Task: estimate the HSE06 on r2SCAN geometries result for an O atom (bonded to 3 In and 1 Zn at 1.97 to 2.36 Å) in a-In–Ga–Zn–O with cation ratio In:Ga:Zn = 10:1:1 (defect-free, melt-quenched sample 4) (remark: such values missed their lab check; a learned potential made the glass; the sign means little, as η is near 1).
Answer: C_Q (e²qQ/h) of ¹⁷O 1.27 MHz

Task: estimate the HSE06 on r2SCAN geometries result for an O atom (bonded to 1 In, 1 Ga and 1 Zn; 2.92 Å from the defect) at an O vacancy holding one H (charge -1; as H on metal; the missing O was bonded to 1 In, 1 Ga and 2 Zn; nearest metals Ga at 1.7 Å, Zn at 2.1 Å, In at 2.5 Å, Zn at 2.9 Å and Zn at 3.5 Å) in a-In–Ga–Zn–O with cation ratio In:Ga:Zn = 4:2:3 (remark: such values missed their lab check; a learned potential made the glass; it may ionize in a larger cell; metals trap two of the electrons, and in HSE06 such forms are almost never as stable as charge +1).
Answer: C_Q (e²qQ/h) of ¹⁷O 5.28 MHz

Q: What does LAK on r2SCAN geometries give for an O atom (bonded to 2 In and 1 Ga at 1.83 to 2.11 Å) in InGaZnO4 (amorphous, low density, 5.24 g/cm³) (defect-free, melt-quenched sample 1) (remark: such values missed their lab check; a learned potential made the glass)?
A: The C_Q (e²qQ/h) of ¹⁷O is 5.52 MHz.

Task: estimate the LAK on r2SCAN geometries result for an O atom (bonded to 2 In and 1 Ga; 3.46 Å from the defect) at an O vacancy holding two H (charge 0; as two H on metals; the missing O was bonded to 2 In, 1 Ga and 1 Zn; nearest metals Zn at 1.9 Å, Ga at 2.1 Å, In at 2.5 Å, In at 3.1 Å and In at 3.6 Å) in a-In–Ga–Zn–O with cation ratio In:Ga:Zn = 3:2:1 (remark: such values missed their lab check; a learned potential made the glass).
Answer: C_Q (e²qQ/h) of ¹⁷O 5.32 MHz

Q: What does LAK on r2SCAN geometries give for an O atom (bonded to 2 In and 1 Zn; 3.77 Å from the defect) at interstitial H (charge -1; as a hydroxyl; nearest metals In at 2.4 Å, In at 2.4 Å, In at 2.5 Å, In at 2.9 Å and Ga at 3.0 Å) in a-In–Ga–Zn–O with cation ratio In:Ga:Zn = 4:1:1 (remark: such values missed their lab check; a learned potential made the glass; metals trap two of the electrons, and in HSE06 such forms are almost never as stable as charge +1; includes a lasting rearrangement of the glass)?
A: The C_Q (e²qQ/h) of ¹⁷O is 4.52 MHz.

Q: What does HSE06 on r2SCAN geometries give for an O atom (bonded to 1 In, 1 Ga and 1 Zn; 3.83 Å from the defect) at interstitial H (charge +1; as a hydroxyl; nearest metals Ga at 2.4 Å, In at 2.7 Å, In at 2.7 Å, Ga at 3.0 Å and Zn at 3.3 Å) in a-In–Ga–Zn–O with cation ratio In:Ga:Zn = 1:3:2 (remark: such values missed their lab check; a learned potential made the glass; the sign means little, as η is near 1)?
A: The C_Q (e²qQ/h) of ¹⁷O is -4.57 MHz.

Q: What does r2SCAN with semicore states give for an O atom (bonded to 2 In and 2 Zn at 1.92 to 2.43 Å) in amorphous In-Zn oxide (In:Zn = 1:3) (defect-free, quenched sample 3) (remark: such values missed their lab check; a learned potential made the glass)?
A: The C_Q (e²qQ/h) of ¹⁷O is -2.43 MHz.

Q: What does HSE06 on r2SCAN geometries give for an O atom (bonded to 1 In, 1 Ga and 2 Zn; 2.48 Å from the defect) at interstitial H (charge -1; as H on metal; nearest metals Ga at 1.6 Å, Zn at 1.9 Å, Ga at 2.5 Å, Zn at 3.2 Å and Zn at 3.5 Å) in a-In–Ga–Zn–O with cation ratio In:Ga:Zn = 1:3:6 (remark: such values missed their lab check; a learned potential made the glass; usually not the lowest form at this charge)?
A: The C_Q (e²qQ/h) of ¹⁷O is 3.55 MHz.

Q: What does LAK on r2SCAN geometries give for an O atom (bonded to 2 In and 1 Ga at 1.86 to 2.08 Å) in a-In–Ga–Zn–O with cation ratio In:Ga:Zn = 2:1:1 (defect-free, melt-quenched sample 1) (remark: such values missed their lab check; a learned potential made the glass)?
A: The C_Q (e²qQ/h) of ¹⁷O is 3.88 MHz.

Q: What does r2SCAN give for an O atom (bonded to 2 In and 1 Ga; 3.17 Å from the defect) at interstitial H (charge -1; as a hydroxyl; nearest metals Ga at 2.4 Å, In at 2.5 Å, Ga at 3.0 Å, In at 3.3 Å and Ga at 3.3 Å) in a-In–Ga–Zn–O with cation ratio In:Ga:Zn = 1:2:1 (remark: such values missed their lab check; a learned potential made the glass; metals trap two of the electrons, and in HSE06 such forms are almost never as stable as charge +1; includes a lasting rearrangement of the glass)?
A: The C_Q (e²qQ/h) of ¹⁷O is 5.04 MHz and the asymmetry parameter η of the electric field gradient tensor is 0.64.

Q: What does LAK on r2SCAN geometries give for an O atom (bonded to 2 In and 1 Zn; 2.64 Å from the defect) at an O vacancy (charge 0; the missing O was bonded to 2 In and 2 Zn; nearest metals In at 1.6 Å, Zn at 1.8 Å, Zn at 2.1 Å, In at 2.3 Å and Ga at 3.7 Å) in amorphous In-Ga-Zn oxide (In:Ga:Zn = 5:1:6) (remark: such values missed their lab check; a learned potential made the glass)?
A: The C_Q (e²qQ/h) of ¹⁷O is 4.97 MHz.

Task: estimate the HSE06 on r2SCAN geometries result for an O atom (bonded to 3 Ga; 3.93 Å from the defect) at interstitial H (charge -1; as a hydroxyl; nearest metals Ga at 2.4 Å, Ga at 2.4 Å, Ga at 2.8 Å, Ga at 3.0 Å and Ga at 3.3 Å) in amorphous form of Ga2O3 (remark: such values missed their lab check; a learned potential made the glass; metals trap two of the electrons, and in HSE06 such forms are almost never as stable as charge +1; includes a lasting rearrangement of the glass).
Answer: C_Q (e²qQ/h) of ¹⁷O 6.84 MHz

Q: What does HSE06 on r2SCAN geometries give for an O atom (bonded to 2 In, 1 Ga and 1 Zn; to 2 In and 1 Ga without the defect; 3.56 Å from the defect) at an O vacancy (charge 0; the missing O was bonded to 1 In, 1 Ga and 2 Zn; nearest metals Zn at 1.6 Å, Zn at 1.7 Å, In at 2.1 Å, Ga at 2.9 Å and Ga at 3.7 Å) in a-In–Ga–Zn–O with cation ratio In:Ga:Zn = 1:1:2 (remark: such values missed their lab check; a learned potential made the glass; includes a lasting rearrangement of the glass)?
A: The C_Q (e²qQ/h) of ¹⁷O is 4.33 MHz.

Task: estimate the r2SCAN result for an O atom (bonded to 3 In and 1 Zn; 3.65 Å from the defect) at interstitial H (charge -1; as H on metal; nearest metals Zn at 1.7 Å, In at 1.8 Å, In at 2.4 Å, In at 3.1 Å and Zn at 3.6 Å) in a-In–Ga–Zn–O with cation ratio In:Ga:Zn = 2:1:2 (remark: such values missed their lab check; a learned potential made the glass; usually not the lowest form at this charge).
Answer: C_Q (e²qQ/h) of ¹⁷O 1.23 MHz and asymmetry parameter η of the electric field gradient tensor 0.77

Task: estimate the r2SCAN result for an O atom (bonded to 1 In, 1 Ga and 1 Zn at 1.81 to 2.11 Å) in amorphous In-Ga-Zn oxide (In:Ga:Zn = 2:2:1) (defect-free, quenched sample 1) (remark: such values missed their lab check; a learned potential made the glass).
Answer: C_Q (e²qQ/h) of ¹⁷O 6.14 MHz and asymmetry parameter η of the electric field gradient tensor 0.03

Q: What does r2SCAN give for an O atom (bonded to 2 In, 1 Ga and 1 Zn; 3.63 Å from the defect) at interstitial H (charge -1; as a hydroxyl; nearest metals Ga at 2.4 Å, In at 2.6 Å, Zn at 2.7 Å, In at 2.7 Å and In at 2.9 Å) in a-In–Ga–Zn–O with cation ratio In:Ga:Zn = 3:1:2 (remark: such values missed their lab check; a learned potential made the glass; metals trap two of the electrons, and in HSE06 such forms are almost never as stable as charge +1; includes a lasting rearrangement of the glass)?
A: The C_Q (e²qQ/h) of ¹⁷O is -2.07 MHz and the asymmetry parameter η of the electric field gradient tensor is 0.67.

Task: estimate the LAK on r2SCAN geometries result for an O atom (bonded to 1 In and 2 Ga; 2.63 Å from the defect) at interstitial H (charge -1; as H on metal; nearest metals Zn at 1.7 Å, Ga at 1.7 Å, Zn at 2.8 Å, Zn at 2.9 Å and Ga at 3.1 Å) in a-In–Ga–Zn–O with cation ratio In:Ga:Zn = 5:1:3 (remark: such values missed their lab check; a learned potential made the glass; usually not the lowest form at this charge; includes a lasting rearrangement of the glass).
Answer: C_Q (e²qQ/h) of ¹⁷O 4.37 MHz

Task: estimate the LAK on r2SCAN geometries result for an O atom (bonded to 1 In and 3 Zn at 1.91 to 2.21 Å) in In-Zn-O in the amorphous phase (In:Zn at. ratio 1:1) (defect-free, melt-quenched sample 4) (remark: such values missed their lab check; a learned potential made the glass).
Answer: C_Q (e²qQ/h) of ¹⁷O 2.18 MHz